Computed values

r²SCAN+rVV10 gives Sn-doped m-ZrO2 (P21/c), 6.25 cat% Sn (Zr30Sn2O64 SQS supercell, one configuration, matched to the polar phase's (111) plane at 0% biaxial strain, own lowest-energy orientation) (remark: the monoclinic phase is strongly distorted) an effective coordination number around Sn of 5.9, an average bond length lav of Sn of 2.073 Å, an effective coordination number around Zr of 6.2, an average bond length lav of Zr of 2.129 Å, an effective coordination number around O of 3.2 and an average bond length lav of O of 2.129 Å.